Calculated properties

Formula & System & Functional & Remark & Area-normalised count of contacts from film scandium to electrode titanium [per nm²] & d_min(Sc_film–Ti_electrode) [angstrom] & Mean interfacial bond length between film Sc and electrode Ti [angstrom] \\
\hline
a shorted capacitor of wurtzite Ga0.67Sc0.33N (0001) between Ti-ended TiC(111) electrodes & 8 cation planes thick, ordered alloy with zigzag chains of the rarer cation, rock-salt TiC strained to fit the film, single domain, at the interface that the polarization points away from & r2SCAN+rVV10 & not checked against measurements; the electrode is strained by up to 6.3%; an interface reacted & 10.6 & 2.97 & 3.01 \\